Task: estimate the r2SCAN result for Sc5MgPd6 [Immm].
Answer: Im ε_inter at ħω = 0.5 eV 74, Im ε_inter at ħω = 0.75 eV 33, Im ε_inter at ħω = 1 eV 15, Im ε_inter at ħω = 1.25 eV 8.5, Im ε_inter at ħω = 1.5 eV 5.8 and Im ε_inter at ħω = 2 eV 4.7

Q: What does r2SCAN + SOC give for monoclinic C₉H₁₂N₄O₂S [C2/m]?
A: The SOC-induced valence-band spin splitting is 0.00 meV, the k-linear spin-splitting coefficient of the valence band is 0.00 eV Å, the spin-orbit-induced spin splitting in the conduction band is 0.00 meV and the conduction-band spin-splitting coefficient α is 0.00 eV Å.

Task: estimate the r2SCAN result for rhombohedral BaSr₂Zn₉ [R3̄m].
Answer: energy width ΔE of the hyperbolic window 0.00 eV and avg. Im ε_inter for λ from 800 to 2500 nm 57

Q: What does r2SCAN+rVV10 shifted to the HSE06 gap give for trigonal Cs₃Li₂PuCl₉ [P3̄m1]?
A: The n_o(589 nm) is 1.81 and the refractive index for 589 nm light polarised parallel to the c-axis is 1.85.

Task: estimate the r2SCAN+rVV10 result for monoclinic Ba₃B₂Se₆ [C2/m].
Answer: B_0 30 GPa

Task: estimate the r2SCAN result for tetragonal Nb₁₄MoSn [P4/mmm].
Answer: energy width ΔE of the hyperbolic window 0.00 eV and avg. Im ε_inter for λ from 800 to 2500 nm 56

Task: estimate the r2SCAN+rVV10 result for the 121Sb Mössbauer spectrum of orthorhombic Mg₆Bi₃Sb [Cmc2₁].
Answer: δ_IS (Sb, rel. to InSb) 1.39 mm/s, Sb quadrupole interaction eQV_zz 3.33 mm/s, V_zz(Sb) -7.60 ×10²¹ V/m² and asymmetry parameter of the electric field gradient at Sb 0.21

Task: estimate the r2SCAN result for tetragonal Zr₂AuZn [I4/mmm].
Answer: elastic stiffness constant C11 143 GPa, elastic stiffness constant C12 82.2 GPa, elastic stiffness constant C13 109 GPa, elastic stiffness constant C33 181 GPa, elastic stiffness constant C44 73.0 GPa and elastic stiffness constant C66 8.1 GPa

Task: estimate the r2SCAN result for orthorhombic Nb₂IrPd₂ [Immm].
Answer: intraband plasma frequency 5.56 eV, rms Fermi velocity ⟨v_F²⟩^(1/2) 4.76 ×10⁵ m/s, resistivity–mean free path product (ρλ) 8.15 ×10⁻¹⁶ Ω m², plasma frequency along the direction where it is lowest 3.08 eV, maximum plasma energy ħω_p 7.09 eV and electrical resistivity times electron mean free path (ρ·λ) for transport along the best axis 5.29 ×10⁻¹⁶ Ω m²

Task: estimate the r2SCAN+rVV10 result for C15H12Br2N2 [P-1].
Answer: 4p orbital population per Br atom (occupied states) 5.0 and occupied Br 4p band center relative to the valence band maximum -2.89 eV

Q: What does r2SCAN+rVV10 give for monoclinic NaPbYO₃ [P2₁/m]?
A: The V_zz(Na) is 2.21 ×10²¹ V/m², the asymmetry parameter of the electric field gradient at Na is 0.15, the absolute value of the nuclear quadrupole coupling constant of sodium is 5.55 MHz, the highest NQR transition frequency for Na is 2.79 MHz, the V_zz(Pb) is -29.4 ×10²¹ V/m² and the asymmetry parameter of the electric field gradient at Pb is 0.21.

Q: What does r2SCAN+U give for monoclinic K₂CrSnF₆ [C2/m]?
A: The Cr-site μ_spin magnitude (incl. SOC) is 3.12 μB.